Simulation summary

Formula; Symmetry; System; Method; Remark; Result
hexagonal ZnCoLa (10-10); P-62m; 18.2 Å thick film; HSE06 hybrid DFT; doubtful: it includes the strain energy of another functional's geometry; surface energy 1.04 J/m²
monoclinic ordered Hf0.5Zr0.5H2S2; C2/m; -; rVV10; doubtful; electron effective mass 0.61 m_0